Simulation summary

CoNiTi$_2$O$_6$ [R3], Fe dopant on a Co site, substituted fraction x = 1/4
functional: r2SCAN
total magnetization of the cell: 21 Bohr magnetons
highest spin moment of any atom: 3.573 Bohr magnetons

LiAlS$_2$ [R3m], Pb dopant on an Al site, substituted fraction x = 1/7
functional: PBE
total magnetization of the cell: 0.998 Bohr magnetons
highest spin moment of any atom: 0.220 Bohr magnetons

Ba$_2$SrTi$_3$O$_9$ [Pm], neutral Ba vacancy, supercell of 30 atoms
functional: HSE06
remark: doubtful
total magnetization of the cell: 2 Bohr magnetons

Pb$_3$SeTe$_2$ [P$\bar{3}$m1], neutral Pb antisite on the Te site, supercell of 24 atoms
functional: PBE
remark: doubtful: the moment doesn't fit the electron count, so bands are partly filled on this k-mesh
total magnetization of the cell: 1.657 Bohr magnetons
highest spin moment of any atom: 0.171 Bohr magnetons

MgZn3S4 [Pm], As substituting for S (site 1 of 4), 1 in 16
functional: LDA
total magnetization of the cell: 1 Bohr magnetons
highest spin moment of any atom: 0.504 Bohr magnetons

SnWO5 [Pm], V substituting for W (site 1 of 2), 1 in 4
functional: r2SCAN
total magnetization of the cell: 0.999 Bohr magnetons
highest spin moment of any atom: 0.144 Bohr magnetons

InGaO$_3$ [R3c], neutral Ga vacancy, supercell of 40 atoms
functional: PBEsol
total magnetization of the cell: 2.999 Bohr magnetons
highest spin moment of any atom: 0.327 Bohr magnetons

MgGaAlO4 [Imma], Bi substituting for Mg, 1 in 4
functional: revTPSS
remark: doubtful
total magnetization of the cell: 0.462 Bohr magnetons
highest spin moment of any atom: 0.184 Bohr magnetons

GaAl$_3$N$_4$ [P$\bar{4}$3m], neutral H in an interstitial position, supercell of 32 atoms
functional: revPBE+D3(BJ)
remark: doubtful
total magnetization of the cell: 0.185 Bohr magnetons
highest spin moment of any atom: 0.005 Bohr magnetons

CsLaNF [R3m], O dopant on a N site, substituted fraction x = 1/7
functional: PBEsol+D3(BJ)
remark: doubtful
total magnetization of the cell: 0.407 Bohr magnetons
highest spin moment of any atom: 0.009 Bohr magnetons

β-Sn$_3$N$_4$ [P6$_3$/m], Ge dopant on a N site (site 1 of 2), substituted fraction x = 1/16
functional: PBE
remark: doubtful
total magnetization of the cell: 0.323 Bohr magnetons
highest spin moment of any atom: 0.019 Bohr magnetons

MgZnCl4 [P2/m], neutral Cl vacancy (next to 1 Mg and 2 Zn), 24-atom cell
functional: PBE+D3(BJ)
total magnetization of the cell: 1 Bohr magnetons
highest spin moment of any atom: 0.280 Bohr magnetons

Mg$_3$ZnF$_8$ [C2/m], Na dopant on a Mg site (site 2 of 2), doped with 8.33% sodium
functional: PBEsol
total magnetization of the cell: 1 Bohr magnetons
highest spin moment of any atom: 0.110 Bohr magnetons

Ga$_2$Al$_3$P$_4$As [Cm], neutral Ga vacancy (site 1 of 2), supercell of 30 atoms
functional: PBE
remark: doubtful: the moment doesn't fit the electron count, so bands are partly filled on this k-mesh
total magnetization of the cell: 1.452 Bohr magnetons
highest spin moment of any atom: 0.221 Bohr magnetons

3C-SiC, Ga dopant on a Si site, substituted fraction x = 1/27
functional: PBEsol
remark: doubtful: the moment doesn't fit the electron count, so bands are partly filled on this k-mesh
total magnetization of the cell: 0.778 Bohr magnetons
highest spin moment of any atom: 0.028 Bohr magnetons

HgZnSeTe [R3m], neutral Se antisite on the Hg site, supercell of 28 atoms
functional: LDA
total magnetization of the cell: 0.000 Bohr magnetons
highest spin moment of any atom: 0.000 Bohr magnetons